First-principles data

transition state for O penetration into the Rh(111) surface, 5.3 oxygen adatoms per square nanometer (3 per cell), all left on the surface but the most weakly bound, which is between its best surface site and its best buried site no deeper than 2.15 Å
functional: rev-vdW-DF2
lower of the two O vibrational frequencies perpendicular to the path (host atoms fixed): 611 1/cm
O local vibrational mode (LVM) frequency, higher of two normal to the migration path, host frozen: 682 1/cm

transition state for diffusion of O into the Si-terminated tetragonal WSi2(112) surface, 9.7 oxygen adatoms per square nanometer (8 per cell), all left on the surface but the most weakly bound, which is between its best surface site and its best buried site no deeper than 2.15 Å
functional: rev-vdW-DF2
remark: the layer reconstructs the surface, and other reconstructions may be lower
lower of the two O vibrational frequencies perpendicular to the path (host atoms fixed): 403 1/cm
O local vibrational mode (LVM) frequency, higher of two normal to the migration path, host frozen: 493 1/cm

additional O atom in a-TiSi, strongest binding site in one cell, Ti neighbor distances 1.92/1.97/2.04/2.05 Å
functional: r²SCAN
remark: a most stable site has a host atom moved to another place, and a lower one may have been missed; a learned potential made the glass
lowest of the three O vibrational frequencies with host atoms fixed: 340 1/cm
O vibrational frequency (host atoms fixed, middle of three modes): 384 1/cm
highest of the three normal-mode frequencies of oxygen in a rigid host: 594 1/cm

subsurface O interstitial in Cu(111), O coverage 15.8 atoms/nm² (8 per cell), most weakly bound atom at its most stable site 2.15–4.3 Å below the surface, the rest staying adsorbed
functional: rev-vdW-DF2
remark: metastable, as a structure with a displaced host atom lies over 1 eV lower
lowest of the three vibrational frequencies of O (host atoms fixed): 376 1/cm
middle of the three vibrational frequencies of O (host atoms fixed): 390 1/cm
highest of the three O normal-mode frequencies in a rigid host: 412 1/cm

the transition state for diffusion of O into the Co/Si-terminated CoSi(100) surface, 1.3 O atoms/nm², between its most stable site on the surface and that up to 2.15 Å deep
functional: rev-vdW-DF2
lower of the two O vibrational frequencies perpendicular to the path (host atoms fixed): 517 1/cm
O local vibrational mode (LVM) frequency, higher of two normal to the migration path, host frozen: 742 1/cm

O absorbed interstitially just beneath the IrAl(110) surface with Al/Ir termination, O coverage 9.8 atoms/nm² (5 per cell), most weakly bound atom at its most stable site 2.15–4.3 Å below the surface, the rest staying adsorbed
functional: rev-vdW-DF2
remark: a whole plane shifted sideways, so it may depend on the slab's size; metastable, as a structure with a displaced host atom lies lower
lowest of the three vibrational frequencies of O (host atoms fixed): 382 1/cm
middle of the three vibrational frequencies of O (host atoms fixed): 471 1/cm
highest of the three O normal-mode frequencies in a rigid host: 649 1/cm

additional O atom in a-Ti₄₂Si₈N₅₀, in one cell, at the highest saddle of the easiest endless path, with nearby atoms Si 1.72, Ti 2.15, Ti 2.19, Ti 2.71 Å away
functional: r²SCAN
remark: a learned potential made the glass; no mode is imaginary here, as the unstable one also moves the host
lowest of the three O vibrational frequencies with host atoms fixed: 262 1/cm
O vibrational frequency (host atoms fixed, middle of three modes): 478 1/cm
highest of the three normal-mode frequencies of oxygen in a rigid host: 593 1/cm

an extra O atom in amorphous Al60Ti40, in one cell, at the most stable site, with nearby atoms Ti 1.96, Ti 1.96, Ti 1.98, Ti 1.99 Å away
functional: r²SCAN
remark: a learned potential made the glass
lowest of the three O vibrational frequencies with host atoms fixed: 382 1/cm
O vibrational frequency (host atoms fixed, middle of three modes): 432 1/cm
highest of the three normal-mode frequencies of oxygen in a rigid host: 544 1/cm

O adsorbed on Al-terminated Al₃Ti(110), oxygen overlayer of 5.7 atoms/nm² (4 per cell), most loosely bound atom at its most stable binding site, others left adsorbed
functional: rev-vdW-DF2
remark: metastable, as a structure with another adatom moved lies lower
lowest of the three vibrational frequencies of O (host atoms fixed): 369 1/cm
middle of the three vibrational frequencies of O (host atoms fixed): 499 1/cm
highest of the three O normal-mode frequencies in a rigid host: 539 1/cm

transition state for O penetration into the Pt(111) surface, O coverage 2.1 atoms/nm², between the most stable surface site and the most stable subsurface site up to 2.15 Å deep
functional: rev-vdW-DF2
lower of the two O vibrational frequencies perpendicular to the path (host atoms fixed): 348 1/cm
O local vibrational mode (LVM) frequency, higher of two normal to the migration path, host frozen: 485 1/cm

additional O atom in a-Ta₇₅Si₂₅, in one cell, at the most stable site, with nearby atoms Ta 2.11, Ta 2.11, Ta 2.14, Ta 2.16, Ta 2.16 Å away
functional: r²SCAN
remark: a learned potential made the glass
lowest of the three O vibrational frequencies with host atoms fixed: 456 1/cm
O vibrational frequency (host atoms fixed, middle of three modes): 514 1/cm
highest of the three normal-mode frequencies of oxygen in a rigid host: 524 1/cm

TS geometry for migration of atomic oxygen into the CoSi₂(111) surface terminated by Si, the most weakly bound atom of an adsorbed layer of 10.1 O atoms/nm² (5 per cell), with the others left on the surface, between its most stable site up to 2.58 Å deep and that 2.58 to 5.16 Å deep
functional: rev-vdW-DF2
remark: the layer reconstructs the surface, and other reconstructions may be lower; rough, as the saddle is mainly a motion of other atoms; the saddle leads to a state with a displaced host atom
lower of the two O vibrational frequencies perpendicular to the path (host atoms fixed): 288 1/cm
O local vibrational mode (LVM) frequency, higher of two normal to the migration path, host frozen: 696 1/cm

additional O atom in a-Ta₃₆Si₁₄N₅₀, in one cell, at the most stable site, with nearby atoms Si 1.66, Ta 1.99, Ta 2.14 Å away
functional: r²SCAN
remark: a learned potential made the glass
lowest of the three O vibrational frequencies with host atoms fixed: 402 1/cm
O vibrational frequency (host atoms fixed, middle of three modes): 496 1/cm
highest of the three normal-mode frequencies of oxygen in a rigid host: 820 1/cm

additional O atom in a-Mo₂C, in one cell, at the most stable site, with nearby atoms Mo 2.06, Mo 2.08, Mo 2.16, Mo 2.21, Mo 2.37 Å away
functional: r²SCAN
remark: a learned potential made the glass
lowest of the three O vibrational frequencies with host atoms fixed: 385 1/cm
O vibrational frequency (host atoms fixed, middle of three modes): 449 1/cm
highest of the three normal-mode frequencies of oxygen in a rigid host: 523 1/cm

additional O atom in a-MoN, most stable site in one supercell, with Mo atoms at 1.96, 2.01 and 2.31 Å
functional: r²SCAN
remark: a most stable site has a host atom moved to another place, and a lower one may have been missed; a learned potential made the glass
lowest of the three O vibrational frequencies with host atoms fixed: 233 1/cm
O vibrational frequency (host atoms fixed, middle of three modes): 461 1/cm
highest of the three normal-mode frequencies of oxygen in a rigid host: 546 1/cm

atomic O on the stepped Ir(211) surface, oxygen overlayer of 9.6 atoms/nm² (7 per cell), most loosely bound atom at its most stable binding site, others left adsorbed
functional: rev-vdW-DF2
lowest of the three vibrational frequencies of O (host atoms fixed): 218 1/cm
middle of the three vibrational frequencies of O (host atoms fixed): 387 1/cm
highest of the three O normal-mode frequencies in a rigid host: 542 1/cm